DFT results

crystal	case	method	remark	binding energy of the solute–V_Zr pair at neighbouring sites (positive = bound) [eV]
In atom occupying an Zr site in amorphous Zr41Si11N48	mean value over the sites sampled	PBEsol on r²SCAN geometries	not checked against measurements; a learned potential made the glass; some hops differ from the host atom's; sites were chosen for an easy hop of the host's atom	-0.17